With HSE06, we obtain for a neutral native indium interstitial (In_i) in tetragonal Sr2Pd3InSn4 in P-4m2, #115 (30-atom host supercell) a density of states within about 0.4 eV of the Fermi level of 0.305 states/eV per atom. Calculations on monoclinic FeTaTe3 in P2_1/m, #11 with rev-vdW-DF2 yield a net magnetic moment of 0.36 μB/atom. Calculations on orthorhombic CdZn4SeTe4 in Imm2, #44 with PET-OMat-S (machine-learned potential) yield a lowest optical phonon at the zone centre (negative if imaginary) of 38.74 cm⁻¹. With r²SCAN, we obtain for the (010) surface of Ti4TaMn in C2/m (4.4 Å film) a mean distance to the nearest neighbour of 2.410 Å, a distance between the film's outermost nuclei of 2.327 Å and a shortest distance between two atoms of 2.297 Å. With HSE06+D3(BJ), we obtain for neutral selenium on the tellurium site (Se_Te) in trigonal TiPtSe3Te in P3m1, #156 (24-atom host supercell) a density of states within about 0.4 eV of the Fermi level of 0.236 states/eV per atom. With PBEsol, we obtain for a (101) film of LaRu2Sb2 (about 8 Å thick (on the ordered crystal's own axes), with As for the outermost Sb) a density of states within about 0.2 eV of the Fermi level of 0.900 states/eV per atom, a spin polarisation near the Fermi level of -6.71 % and a largest spin moment on one atom of 0.299 μB. Calculations on a hexagonal MgYAl(10-10) slab in P6_3/mmc, #194 (13.1-Å-thick slab) with PET-OMAD-S (machine-learned potential) yield a surface energy of 1.33 J/m2. Calculations on an orthorhombic TiTa5W6(001) slab in Immm, #71 (6.8-Å-thick slab) with r²SCAN yield a density of states within about 0.2 eV of the Fermi level of 0.969 states/eV per atom. Calculations on a monoclinic Mg2CdSe3(010) slab in Cc, #9 (19.0-Å-thick slab) with PBEsol yield an ionization energy of 6.17 eV. With PBEsol, we obtain for TiTaNbRh in F-43m a formation energy of -0.35 eV/atom. Calculations on a neutral vacant arsenic site (Va_As) (8-fold site) in tetragonal NpAs2 (neptunium diarsenide) in P4/nmm, #129 (in the arsenic-rich limit, using a cell of 24 atoms) with PBEsol yield a formation energy of 1.70 eV. Calculations on Cl substituting for S (site 1 of 3) in Zn2SSe in Cm (1 in 9) with PBEsol (remark: doubtful) yield a substitution energy of 1.52 eV. With HSE06, we obtain for the (100) surface of Ta5Mo2 in I4/mmm (8.1 Å film) (remark: doubtful: it includes the strain energy of another functional's geometry) a surface energy of 3.09 J/m2. With HSE06, we obtain for a rhombohedral Sc4RhPd2Ag(10-10) slab in R-3m, #166 (6.7-Å-thick slab) a density of states within about 0.2 eV of the Fermi level of 0.582 states/eV per atom. With EV93, we obtain for a neutral vacant antimony site (Va_Sb) in tetragonal CuSnSb2 in I-42d, #122 (32-atom host supercell) a density of states within about 0.4 eV of the Fermi level of 0.518 states/eV per atom. Calculations on In3GaTe2Se2 in Pm with r2SCAN+D3(BJ) yield a computed band gap of 0.62 eV. With r²SCAN, we obtain for Hf substituting for Cr in C11b Cr2Al in I4/mmm (1 in 18) a substitution energy of 1.12 eV. With r²SCAN, we obtain for cubic Ta3Cr in Fm-3m, #225 a lattice constant a of 6.401 Å, a density of 15.06 g/cm³, a mean distance to the nearest neighbour of 2.772 Å and a mean distance from Ta to its 8 nearest neighbours of 2.772 Å. With TPSSh, we obtain for rhombohedral MgY2HfO6 in R3, #146 a computed widest gap near the Fermi level of 5.793 eV and a computed gap between filled and empty levels of 5.793 eV. With r2SCAN+rVV10, we obtain for the (11-20) surface of Rh2NiAl4 in R-3m (10.3 Å film) a surface energy of 2.07 J/m2. Calculations on substitutional zinc on the silicon site (Zn_Si) (site 4 of 4) in 8H-silicon carbide (x_Zn = 3.12%) with DD-r2SCANH yield a computed gap between filled and empty levels of 0.000 eV. Calculations on substitutional cobalt on the gallium site (Co_Ga) in cubic spinel zinc gallate (1 of 8 replaced) with HSE06 (remark: doubtful: it includes the strain energy of another functional's geometry) yield a substitution energy of 1.40 eV. Calculations on a neutral native bromine interstitial (Br_i) in tetragonal SrClBr in P4/nmm, #129 (24-atom host supercell) with vdW-DF2 yield a net spin moment of the cell of 1 μB and a largest spin moment on one atom of 0.380 μB. With HSE06, we obtain for a cubic SnN2(001) slab in Pa-3, #205 (5.1-Å-thick slab) a surface energy of 1.56 J/m2.